Q: What does LAK on r²SCAN geometries give for a Zn atom (bonded to 5 O; to 4 O without the defect; 2.99 Å from the defect) at an O vacancy (charge +2; the missing O was bonded to 3 In and 1 Zn; nearest metals Zn at 1.8 Å, In at 2.5 Å, In at 2.7 Å, In at 2.7 Å and Zn at 3.0 Å) in amorphous In-Zn oxide (In:Zn = 1:1) (remark: such values missed their lab check; a learned potential made the glass; includes a lasting rearrangement of the glass)?
A: The QCC C_Q for Zn-67 is 18.7 MHz.

Task: estimate the rev-vdW-DF2 result for the band of the symmetric N-H stretch of NH2 bonded to Si (2 modes per cell) at the reacting site before the step N-H* + Hf(NEtMe)4 → N-Hf(NEtMe)3* + HNEtMe on Si(100)-(2×1), with one NH2 and one H on each dimer, and every NH2 on the same side of the row (1.2 nm² cell).
Answer: d_avg of the bonds involved in the stretching mode 1.024 Å

Task: estimate the r²SCAN ΔSCF on r²SCAN+rVV10 geometries result for a surface O atom (bonded to 2 H and 2 La; donating an H bond to F, donating an H bond to O; 0.1 Å above the adsorbate-free surface's top heavy atom) beside reacted HF (split into F (on La) and H (on O)) on hydroxyl-terminated hexagonal La2O3(0001) with a surface OH density of 10.0 nm⁻² (surface concentration Γ = 0.83 nm⁻²) (remark: its lab check passed, but had no case like this; one of several forms of this termination; the surface is metastable, as it has a lower form; the substrate's O line converged slowly; other products may be lower; a little less sure, as it converged slowly).
Answer: O 1s binding energy shift relative to the substrate peak 4.19 eV and O 1s XPS shift due to final-state effects, measured from the substrate's own peak 1.94 eV

Task: estimate the r²SCAN+rVV10 result for one Ne atom in a-Al3O3N (lowest-energy solute site in one amorphous cell, centred 2.24 Å from the nearest atom of the solute-free host, minimum solute–host separation r(Ne–O) = 2.38 Å) (remark: not checked against measurements; a learned potential made the glass).
Answer: energy of solution from the gas phase (negative if energetically favourable) 0.82 eV and ZPE correction to the solution energy 0.04 eV

Task: estimate the r²SCAN+rVV10 result for Br adsorbed on clean InP(110), coverage 1.4 nm⁻² (1.47 nm^2 surface supercell).
Answer: initial mean Bader charge of surface P later bonded to 1 added Br -0.82 e, post-modification mean Bader charge of surface P bound to 1 added Br -0.34 e, ⟨d(P–In)⟩ of the intact back bonds before modification for surface P bonded to 1 of the added Br atoms 2.528 Å and ⟨d(P–In)⟩ of the intact back bonds after modification for surface P bonded to 1 of the added Br atoms 2.596 Å

Task: estimate the HISS result for interstitial O in monoclinic ZrO2 (P21/c) (net spin 0 μB at charge 0 and 1 μB at charge -1) (remark: a lower electronic state was found; one charge is never the lowest (negative U); from an extrapolated curve; such values missed their lab check).
Answer: relaxation energy in charge state -1, from the equilibrium geometry of charge state 0 4.28 eV

Q: What does RPBE give for diffusion of the pair of substitutional S and a vacancy on Si sites along the (011) twin boundary in MnP-type NiSi (remark: not checked against measurements)?
A: The migration barrier E_m, [100] direction is 1.33 eV, the migration barrier E_m, [01-1] direction is 1.33 eV, the lowest activation energy for migration along the boundary minus that in the bulk is -0.04 eV and the migration barrier in the easiest direction minus the bulk's, plus the segregation energy is -0.28 eV.

Q: What does r²SCAN+rVV10 give for the etch step *IrO2 + *O → IrO3(g) (the Ir is an adatom, and takes O from the terrace) on Ir(111) bearing 8.8 terrace O per nm² (1.02 nm^2 surface supercell) (remark: its electronic state is in doubt)?
A: The ZPE correction to the activation energy is -0.03 eV.

Q: What does r²SCAN give for a Ga atom (bonded to 4 O at 1.79 to 1.90 Å) in a-Ga-Zn-O (cation ratio Ga:Zn = 1:5) (pristine, quenched model 4) (remark: such values missed their lab check; a learned potential made the glass)?
A: The ⁷¹Ga C_Q is -19.6 MHz and the electric-field-gradient (EFG) asymmetry η is 0.19.

Task: estimate the PBEsol ΔSCF on HSE06 geometries result for an N atom (bonded to 3 Si at 1.70 to 1.77 Å; 2.5 Å from the defect's centre; 0.4 Å into the amorphous Si4O5N2 from the interface) at an O vacancy with added NH (charge 0; 0.2 Å into the amorphous Si4O5N2 from the interface) in a stack of (001)Si/Si4O5N2 structure (remark: atoms' shifts narrowly missed their lab check; one small model of the interface).
Answer: N 1s chemical shift relative to the same atom in the absence of the defect 0.21 eV, contribution of initial-state effects to the nitrogen 1s XPS shift compared with the same atom without the defect 0.27 eV and N 1s chemical shift due to final-state effects, relative to the same atom in the defect-free system -0.06 eV

Task: estimate the binary-encounter-Bethe (BEB) theory on G0W0 levels//ωB97X-D3(BJ) result for gaseous AlFI2 (name: fluorodiiodoaluminium) (remark: this method missed its lab check).
Answer: total electron ionization (EI) cross-section maximum 13.9 Å²

Q: What does r²SCAN+rVV10 give for Ti-for-Sc substitution at the Al3Sc(111)‖bilayer-graphene coincidence interface (solute replacing Sc at its most open site, area per solute 0.87 nm², 3:16 surface unit-cell matching, misorientation 30°, graphene ε = 1.8% / 1.8%) (remark: not checked against measurements; an idealized interface, with no sites tried inside the graphene)?
A: The energy change on moving the solute from a substitutional site in bulk Al3Sc to the segregation site is -0.22 eV.